Simulation summary

Ca2LaAgF8 (P4/mmm) was studied in HSE06 hybrid DFT, where its calculated band gap equals 5.48 eV.

Mg2CdZn2S5 (I-4m2) was studied in HSE06 hybrid DFT, where its calculated band gap equals 3.43 eV.

Within PBE0, B2 CdO is found to have a calculated band gap of 0.29 eV. Experiment gives CdO (Fm-3m) an optical gap of 2.1 eV (mostly optical data, may exceed electronic gap).

Within HSE06 hybrid DFT, gamma-Ca2SiO4 (Pnma) is found to have a calculated band gap of 5.92 eV.

Within HSE06 hybrid DFT, Cd2SeS (P3m1) is found to have a calculated band gap of 1.70 eV.

C (Fd-3m) was studied in an optimally tuned hybrid, where its calculated band gap equals 5.85 eV. In experiments on it, the band gap is 5.45 eV (diamond, undoped).

Hf4N (Pm-3m) was studied in r2SCAN meta-GGA, where its calculated band gap equals 0.00 eV.

Within DD-RSH-CAM, Ca3V2O8 (C2/m) is found to have a calculated band gap of 6.92 eV. Experimentally, Ca3V2O8 (R3c) has an optical gap of 3.5 eV (fundamental absorption boundary, optical absorption).